Calculated properties

Q: What does r2SCAN meta-GGA give for GeSi5 [I-4m2] (at 3 GPa) (remark: without LO-TO splitting)?
A: The highest optical phonon frequency at Γ is 521 cm-1.

Task: estimate the GGA-PBEsol result for CaZnGa3 [I-4m2, tetragonal] (remark: without LO-TO splitting).
Answer: highest optical phonon frequency at Γ 248 cm-1

Task: estimate the EAM (force field) result for W2AuPd3 [Pmm2, orthorhombic] (remark: without LO-TO splitting).
Answer: highest optical phonon frequency at Γ 175 cm-1

Task: estimate the MACE-MPA-0 (machine-learned potential) result for CsBaN3O6 [R3, rhombohedral] (remark: without LO-TO splitting).
Answer: highest optical phonon frequency at Γ 1299 cm-1

Q: What does rigid-ion Morse (force field) give for MgSc2GeO6 [P-3m1] (remark: without LO-TO splitting)?
A: The highest optical phonon frequency at Γ is 925 cm-1.

Q: What does GGA-PBEsol give for ScIrSi3 [I4mm, tetragonal] (in the unit cell of YIrSi3) (remark: without LO-TO splitting)?
A: The highest optical phonon frequency at Γ is 432 cm-1.

Task: estimate the r2SCAN meta-GGA result for Rb2ZrCl2Br4 [C2/m] (-2% uniaxial strain along [010]) (remark: without LO-TO splitting).
Answer: highest optical phonon frequency at Γ 301 cm-1

Q: What does HSE06 hybrid DFT give for LiGaSeS [I212121, orthorhombic] (remark: without LO-TO splitting)?
A: The highest optical phonon frequency at Γ is 355 cm-1.

Task: estimate the PET-MAD-S 1.6 (machine-learned potential) result for Hf2MoTiN2 [Amm2, orthorhombic] (remark: without LO-TO splitting).
Answer: highest optical phonon frequency at Γ 625 cm-1

Task: estimate the r2SCAN meta-GGA result for SiN2 [Pa-3, cubic] (remark: without LO-TO splitting).
Answer: highest optical phonon frequency at Γ 1021 cm-1

Task: estimate the GGA-PBEsol result for TiS (titanium(II) sulfide) [P-62m, hexagonal] (remark: without LO-TO splitting).
Answer: highest optical phonon frequency at Γ 445 cm-1

Task: estimate the MACE-MPA-0 (machine-learned potential) result for Hf3ZrN4 [P4/mmm, tetragonal] (remark: without LO-TO splitting).
Answer: highest optical phonon frequency at Γ 464 cm-1